formula  space group  system  theory  remark  result  experiment
TaIrNiZn  I-4m2  -  DFT-PBEsol  -  enthalpy of formation -0.4 eV per atom  -
Ba4AsTe2I  I4/mmm  -  PET-OMAD-S (machine-learned potential)  without LO-TO splitting  top zone-centre optical mode 145 1/cm  -
CaLaAgGa  F-43m  -  DFT (LDA)  -  atomic volume 24 A^3/atom  -
Sr2AuO4  I4/mmm  -  r²SCAN+rVV10  -  atomic volume 15 A^3/atom  -
Ru4PtNi  Cmmm  -  DFT-PBEsol  -  electronic density of states near the Fermi level (within about 0.2 eV) 0.977 states/eV per atom; G_VRH 169.8 GPa; E_Hill 428.9 GPa; Poisson's ratio (Hill) 0.263; polycrystalline longitudinal elastic wave velocity vl 6.195 km/s; isotropic aggregate VS 3.513 km/s  -
wurtzite cadmium sulfide  -  -  mBJ  -  calculated minimum direct band gap 2.689 eV  band gap 2.4 eV (bulk)
YZn3InO6  R3m  -  DFT-HSE06  -  calculated minimum direct band gap 2.441 eV  -
A15 Ta3Pt  -  -  DFT-HSE06  doubtful: the average over energy may be far from the value at the Fermi level itself, and can even change the other way  electronic density of states near the Fermi level (within about 0.4 eV) 0.799 states/eV per atom  -
CsRbMg2As2  P4mm  on the lattice of CsRbMg2P2  SCAN  -  calculated band gap 1.8 eV  -
Ti2AlAg  P4/mmm  -  DFT-PBEsol  -  atomic volume 16 A^3/atom  -
SrLaAg2As2  P-3m1  on the lattice of SrLaAg2Sb2  DFT-r2SCAN  without LO-TO splitting  top zone-centre optical mode 129 1/cm  -
NbNiSi  Imma  -  SevenNet-l3i5 (machine-learned potential)  -  enthalpy of formation -0.6 eV per atom  -
BaSnWO6  P312  on the lattice of BaPtWO6  DFT-r2SCAN  -  total (electronic + ionic) dielectric constant 15  -
Ba2CrSbO6  Fm-3m  -  PBE0  -  maximum spin magnetic moment on a single atom 2.619 μB  -
Pb3SnO6  R-3  +2% uniaxial strain along [11-20]  DFT-r2SCAN  without LO-TO splitting  top zone-centre optical mode 658 1/cm  -
Ba4YLu3O10  C2  -  DFT-r2SCAN  -  highest Γ-point phonon frequency of the simulation cell 652.1 1/cm; E_mix (ref. Ba2Lu2O5 and Ba2Y2O5, both Ima2) -2.396 meV atom⁻¹  -
CaCuAl  P-6m2  -  PET-OMat-S (machine-learned potential)  doubtful: it relaxed to a cell whose proportions differ from the given one's by over 8%; without LO-TO splitting  top zone-centre optical mode 257 1/cm  -
InGaP2  R3m  -  RS-DDH  -  calculated minimum direct band gap 1.519 eV  Ga0.5In0.5P (alloy, F-43m): band gap 1.92 eV (298 K, totally disordered alloy, near 1:1 Ga:In)
YBiO2I2  P4mm  +3% biaxial strain in the (001) plane  evGW@r²SCAN  -  calculated minimum direct band gap 3.626 eV  -
LaFe2SbAs  Cmcm  -  DFT-PBEsol  without LO-TO splitting  top zone-centre optical mode 281 1/cm  -
CaMgAsCl  R-3m  -  vdW-DF3-opt1  -  atomic volume 24 A^3/atom  -
Ti4Fe  I4/m  +0.8% biaxial strain in the (001) plane  DFT-r2SCAN  -  atomic volume 15 A^3/atom  -
D022 VPt3  -  +3% biaxial strain in the (100) plane  DFT-PBEsol  -  electronic density of states near the Fermi level (within about 0.2 eV) 0.911 states/eV per atom; mean carrier speed at the Fermi energy 3.213 10⁵ m/s; near-EF spin polarization 26.48 %; maximum spin magnetic moment on a single atom 0.584 μB; total energy per atom referenced to zero strain 24.43 meV atom⁻¹; mean in-plane stress σ∥ (positive = tensile) 8.672 GPa  unstrained VPt3 (phase not stated): ordered moment 1 μB (for V, 1.7 K, atomically ordered)
Ba3SrHf2Se6S2  C2  -  MACE-MPA-0 (machine-learned potential)  -  G_VRH 12.27 GPa; E_Hill 32.36 GPa; highest Γ-point phonon frequency of the simulation cell 343.4 1/cm; E_mix (ref. Ba3SrHf2S8 and Ba3SrHf2Se8, both C2) -15.04 meV atom⁻¹; Poisson's ratio (Hill) 0.319; polycrystalline longitudinal elastic wave velocity vl 3.047 km/s  -